Computed values

formula & space group & theory & net magnetic moment [μB per atom] \\
\hline
Mn5NiSnGe & Amm2 & DFT (PBE) & 1.11 \\